Computed values

LuPdGe (Imm2) (r2SCAN structure, axes a < c < b) was studied in LAK + Boltzmann transport with a constant mean free path (remark: the same calculation in r2SCAN missed its lab check; so anisotropic that a polycrystal's value can lie far from the mean), where its initial slope dρ_H/dB of the ordinary Hall resistivity for B ∥ a at 295 K (negative if electron-like) equals 1.89 ×10⁻¹⁰ m³/C, its low-field ordinary Hall constant at 295 K for a field applied along the b direction (positive if hole-like) equals 6.00 ×10⁻¹⁰ m³/C, its normal Hall coefficient at 295 K in a weak magnetic field parallel to c (negative for n-type conduction) equals 4.98 ×10⁻¹⁰ m³/C and its ordinary ⟨RH⟩ (295 K, B → 0, orientation average) equals 4.29 ×10⁻¹⁰ m³/C. CaCu9Cd2 (P4/mbm) (relaxed using the r2SCAN functional) was studied in PBEsol + Boltzmann transport with a constant relaxation time (remark: the same calculation in r2SCAN missed its lab check on Hall coefficients for a constant mean free path), where its initial slope dρ_H/dB of the ordinary Hall resistivity for B ∥ a at 295 K (negative if electron-like) equals -1.07 ×10⁻¹⁰ m³/C, its normal Hall coefficient at 295 K in a weak magnetic field parallel to c (negative for n-type conduction) equals -1.81 ×10⁻¹⁰ m³/C and its ordinary ⟨RH⟩ (295 K, B → 0, orientation average) equals -1.32 ×10⁻¹⁰ m³/C. Ti2Ni-type Mg2Pd (relaxed using the r2SCAN functional) was studied in PBEsol + Boltzmann transport with a constant relaxation time (remark: the same calculation in r2SCAN missed its lab check on Hall coefficients for a constant mean free path), where its weak-field ordinary Hall coefficient at 295 K equals -2.45 ×10⁻¹⁰ m³/C.